## bixbyite In2O3 in Ia-3, N on O's site next to Zn on In's site, charge +2, spin 1, on the In site with 6 O at a mean 2.19 Å, about C1 symmetry, nucleus: In with 5 O at 2.10 to 2.17 Å, 2.64 Å from the atom with the most spin
PBEsol on HSE06 geometries results
remark: the isotropic part lacks core polarization
A_iso(¹¹⁵In): 30.2 MHz
¹¹⁵In anisotropic HF coupling A_aniso (A∥ = A_iso + 2A_aniso): 5.78 MHz

## tetragonal rutile tin(IV) oxide, Au-on-Sn substitution (Au(Sn)), total magnetic moment 1 μB for q = 0 and 2 μB for q = -1
HISS results
remark: the spin is unsure; this method missed its lab check
acceptor ionization energy (-/0): 2.97 eV
(-/0) acceptor level below the conduction band: 1.08 eV

## (110) facet of RuAl, Al/Ru-terminated, with adsorbed OH, slab area 1.01 × 10⁻¹⁴ cm² per cell
RPBE//rev-vdW-DF2 results
remark: not checked against measurements
E_f per adsorbate at 1.0 nm⁻² (average, referenced to H2O(g) and H2(g)): -0.28 eV
E_f per adsorbate at 3.9 nm⁻² (average, referenced to H2O(g) and H2(g)): -0.29 eV
E_f per adsorbate at 5.9 nm⁻² (average, referenced to H2O(g) and H2(g)): -0.27 eV
E_f per adsorbate at 7.9 nm⁻² (average, referenced to H2O(g) and H2(g)): -0.20 eV
E_f per adsorbate at 9.9 nm⁻² (average, referenced to H2O(g) and H2(g)): -0.17 eV

## clean (10-10) surface of GaN, reaction N2H4(g) → NH2* + NH2* (dissociative adsorption; NH2 goes to the Ga atom and NH2 to the N atom) at two bonded surface atoms (bare Ga and bare N), slab model with a 1.32 nm² lateral cell
HSE06-D3(BJ)//r²SCAN+rVV10 results
remark: r2SCAN+rVV10 missed its lab check on barriers; its electronic state is in doubt
activation barrier relative to the adsorbed state: 3.42 eV
ΔETS with reactants at infinite separation as reference: 1.31 eV
barrier for the reverse reaction: 3.27 eV

## 3C-carborundum, defect pair of a B-on-Si substitution and an Al-on-Si substitution (B(Si)–Al(Si)), 3C polytype, charge -1, spin 1/2, about Cs symmetry, nucleus: C with 1 B at 1.86 Å and 3 Si at 1.88 to 1.89 Å, 2.74 Å from the atom with the most spin
HSE06 results
smallest-magnitude principal component of the carbon-13 HFC tensor: 41.3 MHz
intermediate-magnitude principal value of the ¹³C hyperfine tensor: 41.4 MHz
largest-magnitude principal value of the ¹³C hyperfine tensor: 86.7 MHz
core-polarization contribution to the ¹³C isotropic hyperfine coupling constant: -16.4 MHz

## GeS2 in the amorphous state, reaction S-S + HBr → S-Br + H-S of one molecule with one S-S bond, at one 2.06 Å bond picked for a low transition state, with the attacked S bonded to 1 S and 1 Ge, and the leaving S to 2 S at an angle of 107° to the bond
PBE0-D3(BJ) on r²SCAN+rVV10 geometries results
remark: a learned potential made the glass; the highest of 3 saddles; a higher saddle may lie on the way
computed supercell bandgap at the Γ point in the transition state: 3.16 eV

## reaction Ni(iPr-dad)2(g) + 1/2 Si2Cl6(g) + 7/2 H2(g) → NiSi(s) + 4 CH3CCH(g) + 2 C2H4(g) + 3 HCl(g) + 4 NH3(g), iPr-dad: 1,4-diisopropyl-1,4-diazabutadiene
optB88-vdW//rev-vdW-DF2 results
remark: this method missed its lab check, putting depositions too far uphill
electronic energy change of the reaction, ΔE: 9.72 eV
ΔG_rxn (200 °C, each gas at 1 bar): 2.54 eV
ΔG_rxn (300 °C, each gas at 1 bar): 1.12 eV
ΔG_rxn (400 °C, each gas at 1 bar): -0.29 eV

## GaSb (F-43m) with Sn on 3.12% of the Ga sites (5.5×10²⁰ cm⁻³), periodic array of neutral dopants, at the undoped r2SCAN+rVV10 lattice, no spin-orbit coupling
LAK on r²SCAN geometries results
remark: not checked against measurements
electron–dopant scattering potential (rms matrix element × cell volume) for states 0.89 Å⁻¹ apart and 0.14 eV from the band edge: 32 eV Å³

## zinc monoxide, defect pair of a N-on-O substitution and an In-on-Zn substitution (N(O)–In(Zn)), minimum-energy configuration at every charge state
HSE06 results
remark: not checked against measurements
relaxation volume of the defect with charge 0: 7.6 Å³
formation energy sensitivity to equibiaxial tensile strain in the (001) plane for the defect with charge 0, ∂E_form/∂ε: -79 meV/%
∂E_form/∂ε for [100] uniaxial loading with free lateral relaxation, tensile strain positive, charge 0: -22 meV/%

## clean (2×2) adatom-reconstructed Si(111) surface, with rest atoms, after uptake of 15.6 Br atoms/nm², removal of one surface atom as SiBr2(g), periodic surface cell, 1.53 nm² in area
r²SCAN+rVV10 results
remark: not checked against measurements; a rebuilt layer, which a real surface needn't reach; an upper bound
removal energy at the easiest site found, with any ligands taken from the surface: 1.95 eV

## gas-phase oxidative addition Ru(PhEt) + CH4 → RuH(PhEt)(CH3), PhEt: ethylbenzene
PW6B95-D3(BJ)//ωB97X-D3(BJ) (ωB97X-V for some structures) results
remark: the same calculation in ωB97M-V missed its lab check on transition metals' reaction enthalpies
enthalpy change of the reaction at 298 K: -71.3 kJ/mol

## V_O–2H complex near the a-SiO2/β-Ga2O3(-201) interface, at a depth of 1.0 Å inside the β-Ga2O3, measured from interface 1
HISS results
remark: one site in one model; the passivant doesn't stay bonded at the defect; its depth differs with its charge; the same calculation in HSE06 missed its lab check
(+2/0) trap energy level above the β-Ga2O3 valence band (ET − EV): 4.31 eV

## ZnSe (F-43m) with N on 3.12% of the Se sites (6.9×10²⁰ cm⁻³), periodic array of neutral dopants, at the undoped r2SCAN lattice, no spin-orbit coupling
r2SCAN results
remark: not checked against measurements
Fermi level position below the valence band maximum: 0.132 eV
depth of EF below the CB edge: 1.841 eV

## aluminium nitride, defect pair of a N-site vacancy and a Mg-on-Al substitution (V(N)–Mg(Al)), charge -1, spin 1/2, about Cs symmetry, nucleus: Al with 3 N at 1.90 to 1.94 Å, 3.12 Å from the atom with the most spin, mean of 2 alike
HSE06 results
remark: the isotropic part lacks core polarization
²⁷Al isotropic hyperfine coupling constant: 89.5 MHz
²⁷Al anisotropic hyperfine constant b (A∥ = a + 2b): 11.7 MHz

## post-reactive complex for PtF6 + SiH2Cl2 → PtHF5 + SiHCl2F (ligand exchange, gas phase), triplet spin state
ωB97X-D3(BJ) results
S_rel (298 K, 1 bar, separated reactants as zero): -89.7 J/(mol K)
sum of Hirshfeld charges on the atoms of the first reactant: -0.28 e
Nα − Nβ on the first reactant fragment: 2.01

## 2H-MoS2 (P63/mmc) with F on 1% of the S sites (3.7×10²⁰ cm⁻³), bulk layered crystal, periodic array of neutral dopants, at the undoped r2SCAN+rVV10 lattice, site symmetry m, no spin-orbit coupling
LAK on r²SCAN+rVV10 geometries results
remark: not checked against measurements; another form is close in energy, and other methods may prefer it
shift ΔE of the lowest CBM-derived majority-spin level upon doping: -0.011 eV
spectral weight of the lowest CBM-derived majority-spin level: 88 %
doping-induced shift of the second-lowest sublevel of the split conduction band edge (majority spin): 0.193 eV
majority-spin spectral weight of the second-lowest split conduction-band-edge level: 8 %

## lone B ad-atom on Zn(0001)
r²SCAN+rVV10 results
remark: not checked against measurements; one such structure, met by chance
adsorption energy relative to the gas-phase atom after incorporation into or restructuring of the surface: -3.341 eV

## the reaction HfH(cyclo[CCHCHCHCH])Cp(NH)Cl* → Hf(cyclo[CCHCHCHCH])Cp(NH)Cl* + H* on Hf/N-terminated HfN(100)
harmonic transition-state theory on rev-vdW-DF2 results
remark: this method missed its lab check on barriers; the saddle has no imaginary mode on a rigid slab
log10 of the forward rate coefficient in s⁻¹ at 200 °C: 2.7
log10 of the forward rate coefficient in s⁻¹ at 300 °C: 4.4
log10 of the forward rate coefficient in s⁻¹ at 400 °C: 5.6
base-10 logarithm of the per-site reverse rate constant in s⁻¹ at 300 °C and unit coverages: 10.1

## zinc-blende GaP in F-43m, O on P's site next to Te on P's site, charge +1, spin 1/2, about C1 symmetry, nucleus: P with 4 Ga at 2.34 to 2.36 Å, 2.36 Å from the atom with the most spin
PBEsol on HSE06 geometries results
remark: this charge is never the stable one; the isotropic part lacks core polarization; in a test radical the isotropic part was over 25% off the all-electron value
A_iso(³¹P): 54.5 MHz
³¹P anisotropic hyperfine coupling constant b (A∥ = a + 2b): 11.7 MHz

## unsupported 6-cation-layer Hf0.5Zr0.5O2 (-111) slab cleaved from the monoclinic P21/c phase, Hf and Zr in alternate planes, bare, doped with 1 Ce for Hf per 44 Å² cell, dopants in the middle layers
r²SCAN on r²SCAN+rVV10 geometries results
remark: not checked against measurements
Ce solution energy with fluorite CeO2 as the Ce source and monoclinic HfO2 as the sink: 0.921 eV per Ce
abs. change in face-to-face E_vac offset (doped vs. undoped): 0.09 eV

## V in Im-3m, in tension along [111], other stresses relaxed
r2SCAN results
remark: past the first instability in r2SCAN
transverse strain ε_[1-10] under an applied tensile strain of 42.5%: -10.5 %

## amorphous In-Ga-Zn oxide (In:Ga:Zn = 1:3:6), O atom (neighbours Ga at 1.82 Å (which has 4 O), Zn at 1.98 Å (4 O), In at 2.06 Å (4 O)), defect-free, quenched sample 7, 1 eV broadening, energy scale calibrated to ZnO's measured peak
LAK with a full core hole on r²SCAN geometries results
remark: not checked against measurements; a learned potential made the glass
absolute height of the 1st of 3 peaks in the oxygen K-edge absorption spectrum: 0.90 Mb
σ_abs at O K-edge peak 2 of 3: 1.14 Mb
maximum cross-section of the 3rd of 3 peaks in the O K-edge absorption spectrum: 0.69 Mb

## surface step C2H5* + O* → CH3CH* + OH* on the (100) face of rhodium
rev-vdW-DF2 results
d(C–H) at the transition state for the bond being cleaved: 1.37 Å
d(H–O) at the transition state for the incipient bond: 1.24 Å
modulus of the imaginary harmonic frequency of the transition structure on a rigid slab: 1463 cm⁻¹
net charge on the adsorbate at the saddle point (Bader partitioning): -0.70 e
change in forward activation energy on including zero-point energy: -0.13 eV

## Cd in P63/mmc, cleavage on the (0001) plane
r2SCAN results
remark: this method missed its lab check; leaves out plastic flow and lattice trapping
Griffith fracture toughness K_Ic: 0.151 MPa m^0.5